Simulation summary

monoclinic O2Zr, nearest-neighbor Ti_Zr–Si_Zr pair, charge +1, spin 1/2, about C1 symmetry, nucleus: Zr with 7 O at 2.04 to 2.28 Å, 2.18 Å from the atom with the most spin / PBEsol on HSE06 geometries (remark: a lower, rearranged state exists) / quadrupole coupling eQVzz/h of ⁹¹Zr -30.8 MHz / net spin on the atom (in its Voronoi cell) -0.001 electrons
ordered Hf0.5Zr0.5O2 (Pc, No. 7), nearest-neighbor W_Hf–Al_Hf pair, polar orthorhombic phase, Hf and Zr in alternate (001) planes, charge 0, spin 1/2, about C1 symmetry, nucleus: Zr with 7 O at 2.01 to 2.35 Å, 3.46 Å from the atom with the most spin / DD-PBE0 on HSE06 geometries (remark: not checked against measurements) / quadrupole coupling eQVzz/h of ⁹¹Zr -28.2 MHz